{"compound": "amorphous InGaZnO4 of low density (5.53 g/cm³)", "system": "In atom (bonded to 4 O; to 5 O without the defect; 2.51 Å from the defect) at an O vacancy with one H 2.5 Å away (charge -1; as H on metal; the missing O was bonded to 4 In; the metals nearest to the vacant site are In at 1.9 Å, In at 2.0 Å, In at 2.5 Å, In at 2.7 Å and Ga at 3.6 Å)", "method": "LAK on r2SCAN geometries", "remark": "such values missed their lab check, which had only other elements; a learned potential made the glass; metals trap two of the electrons, and in HSE06 such forms are almost never as stable as charge +1; includes a lasting rearrangement of the glass", "C_Q (e²qQ/h) of ¹¹⁵In [MHz]": 269}
{"compound": "amorphous In-Ga-Zn oxide (In:Ga:Zn = 2:1:3)", "system": "In atom (bonded to 6 O; 3.74 Å from the defect) at interstitial H (charge -1; as a hydroxyl; nearest metals Ga at 2.3 Å, In at 2.7 Å, Zn at 2.7 Å, In at 2.9 Å and In at 3.0 Å)", "method": "LAK on r2SCAN geometries", "remark": "such values missed their lab check, which had only other elements; a learned potential made the glass; the structure isn't a minimum in HSE06; it may ionize in a larger cell; metals trap two of the electrons, and in HSE06 such forms are almost never as stable as charge +1", "C_Q (e²qQ/h) of ¹¹⁵In [MHz]": 212}
{"compound": "In-Ga-Zn oxide (amorphous, 3:2:1 metal atomic ratio)", "system": "In atom (bonded to 6 O; 3.95 Å from the defect) at an O vacancy holding one H (charge -1; as H on metal; the missing O was bonded to 2 In, 1 Ga and 1 Zn; nearest metals Zn at 1.8 Å, Ga at 2.0 Å, In at 2.2 Å, In at 2.6 Å and In at 3.3 Å)", "method": "r2SCAN meta-GGA", "remark": "such values missed their lab check, which had only other elements; a learned potential made the glass; it may ionize in a larger cell; metals trap two of the electrons, and in HSE06 such forms are almost never as stable as charge +1; includes a lasting rearrangement of the glass", "C_Q (e²qQ/h) of ¹¹⁵In [MHz]": 147, "asymmetry parameter of the nuclear quadrupole interaction": 0.72}
{"compound": "amorphous In-Zn oxide (In:Zn = 5:1)", "system": "In atom (neighbours O at 2.07, 2.09, 2.09 and 2.12 Å; nearest metal In at 3.21 Å; 2.21 Å from the defect) at an O vacancy (charge +2; the missing O was bonded to 3 In; nearest metals In at 2.2 Å, In at 2.4 Å, In at 2.7 Å, Zn at 2.9 Å and In at 3.4 Å)", "method": "LAK on r2SCAN geometries", "remark": "such values missed their lab check, which had only other elements; a learned potential made the glass", "C_Q (e²qQ/h) of ¹¹⁵In [MHz]": 360, "asymmetry parameter of the nuclear quadrupole interaction": 0.41}
{"compound": "amorphous In-Ga oxide (In:Ga = 1:1)", "system": "In atom (bonded to 6 O; 2.61 Å from the defect) at interstitial H (charge +1; as a hydroxyl; nearest metals Ga at 2.4 Å, In at 2.6 Å, In at 2.6 Å, In at 2.7 Å and In at 2.9 Å)", "method": "HSE06 on r2SCAN geometries", "remark": "such values missed their lab check, which had only other elements; a learned potential made the glass", "C_Q (e²qQ/h) of ¹¹⁵In [MHz]": 155}
{"compound": "non-crystalline In-Ga oxide of metal composition In:Ga = 2:1", "system": "In atom (bonded to 6 O; 3.22 Å from the defect) at an O vacancy (charge +2; the missing O was bonded to 2 In and 1 Ga; nearest metals Ga at 2.6 Å, In at 2.6 Å, In at 2.8 Å, In at 3.2 Å and In at 3.4 Å)", "method": "r2SCAN meta-GGA", "remark": "such values missed their lab check, which had only other elements; a learned potential made the glass; includes a lasting rearrangement of the glass; the sign means little, as η is near 1", "C_Q (e²qQ/h) of ¹¹⁵In [MHz]": -193, "asymmetry parameter of the nuclear quadrupole interaction": 0.98}
{"compound": "In-Ga-Zn oxide (amorphous, 10:1:1 metal atomic ratio)", "system": "In atom (bonded to 6 O; 3.68 Å from the defect) at interstitial H (charge -1; as H on metal; nearest metals In at 1.7 Å, In at 2.0 Å, In at 3.1 Å, In at 3.5 Å and Ga at 3.7 Å)", "method": "HSE06 on r2SCAN geometries", "remark": "such values missed their lab check, which had only other elements; a learned potential made the glass; usually not the lowest form at this charge", "C_Q (e²qQ/h) of ¹¹⁵In [MHz]": 182}
{"compound": "non-crystalline In-Zn oxide of metal composition In:Zn = 2:1", "system": "In atom (bonded to 5 O; to 4 O without the defect; 2.59 Å from the defect) at an O vacancy holding two H (charge +2; as one H on metal and a hydroxyl; the missing O was bonded to 2 In and 2 Zn; nearest metals Zn at 2.2 Å, In at 2.2 Å, Zn at 2.3 Å, In at 2.6 Å and In at 2.9 Å)", "method": "HSE06 on r2SCAN geometries", "remark": "such values missed their lab check, which had only other elements; a learned potential made the glass; includes a lasting rearrangement of the glass", "C_Q (e²qQ/h) of ¹¹⁵In [MHz]": -301}
{"compound": "In-Ga-Zn oxide (amorphous, 1:1:2 metal atomic ratio)", "system": "In atom (bonded to 5 O; 3.57 Å from the defect) at an O vacancy (charge +2; the missing O was bonded to 4 Zn; nearest metals Zn at 1.9 Å, Zn at 2.2 Å, Zn at 2.4 Å, Zn at 2.7 Å and Zn at 2.9 Å)", "method": "LAK on r2SCAN geometries", "remark": "such values missed their lab check, which had only other elements; a learned potential made the glass", "C_Q (e²qQ/h) of ¹¹⁵In [MHz]": -178}
{"compound": "amorphous In-Ga oxide (In:Ga = 3:1)", "system": "In atom (bonded to 5 O; to 6 O without the defect; 2.36 Å from the defect) at an O vacancy holding one H (charge +1; as H on metal; the missing O was bonded to 4 In; nearest metals In at 2.2 Å, In at 2.3 Å, In at 2.3 Å, In at 2.4 Å and In at 3.6 Å)", "method": "r2SCAN meta-GGA", "remark": "such values missed their lab check, which had only other elements; a learned potential made the glass", "C_Q (e²qQ/h) of ¹¹⁵In [MHz]": -245, "asymmetry parameter of the nuclear quadrupole interaction": 0.61}
{"compound": "amorphous In-Ga-Zn oxide (In:Ga:Zn = 2:1:2)", "system": "In atom (bonded to 5 O at 2.08 to 2.27 Å), defect-free, quenched sample 7", "method": "r2SCAN meta-GGA", "remark": "such values missed their lab check, which had only other elements; a learned potential made the glass", "C_Q (e²qQ/h) of ¹¹⁵In [MHz]": 127, "asymmetry parameter of the nuclear quadrupole interaction": 0.88}
{"compound": "non-crystalline In-Ga oxide of metal composition In:Ga = 1:2", "system": "In atom (bonded to 4 O and 1 H; to 5 O without the defect; 1.95 Å from the defect) at interstitial H (charge -1; as H on metal; nearest metals Ga at 1.8 Å, In at 2.0 Å, In at 2.7 Å, Ga at 3.2 Å and In at 3.4 Å)", "method": "LAK on r2SCAN geometries", "remark": "such values missed their lab check, which had only other elements; a learned potential made the glass; usually not the lowest form at this charge", "C_Q (e²qQ/h) of ¹¹⁵In [MHz]": 138}
{"compound": "In-Ga-Zn oxide (amorphous, 3:1:1 metal atomic ratio)", "system": "In atom (bonded to 5 O; 3.42 Å from the defect) at an O vacancy holding two H (charge +2; as one H on metal and a hydroxyl; the missing O was bonded to 1 In and 2 Ga; nearest metals Ga at 1.9 Å, Ga at 2.2 Å, In at 2.8 Å, In at 3.4 Å and In at 3.5 Å)", "method": "HSE06 on r2SCAN geometries", "remark": "such values missed their lab check, which had only other elements; a learned potential made the glass", "C_Q (e²qQ/h) of ¹¹⁵In [MHz]": 188}
{"compound": "In₂O₃ with an amorphous structure", "system": "In atom (bonded to 5 O; to 4 O without the defect; 2.59 Å from the defect) at interstitial H (charge -1; as a hydroxyl; nearest metals In at 2.3 Å, In at 2.6 Å, In at 2.7 Å, In at 2.9 Å and In at 3.0 Å)", "method": "HSE06 on r2SCAN geometries", "remark": "such values missed their lab check, which had only other elements; a learned potential made the glass; metals trap two of the electrons, and in HSE06 such forms are almost never as stable as charge +1; includes a lasting rearrangement of the glass", "C_Q (e²qQ/h) of ¹¹⁵In [MHz]": -188}
{"compound": "amorphous In-Ga-Zn oxide (In:Ga:Zn = 4:1:1)", "system": "In atom (bonded to 5 O at 2.08 to 2.30 Å), defect-free, quenched sample 6", "method": "HSE06 on r2SCAN geometries", "remark": "such values missed their lab check, which had only other elements; a learned potential made the glass", "C_Q (e²qQ/h) of ¹¹⁵In [MHz]": 224}
{"compound": "In-Ga-Zn oxide (amorphous, 2:3:1 metal atomic ratio)", "system": "In atom (bonded to 5 O; to 6 O without the defect; 2.85 Å from the defect) at interstitial H (charge +1; as a hydroxyl; nearest metals Ga at 2.5 Å, In at 2.7 Å, In at 2.9 Å, Zn at 3.1 Å and Ga at 3.1 Å)", "method": "HSE06 on r2SCAN geometries", "remark": "such values missed their lab check, which had only other elements; a learned potential made the glass", "C_Q (e²qQ/h) of ¹¹⁵In [MHz]": 296}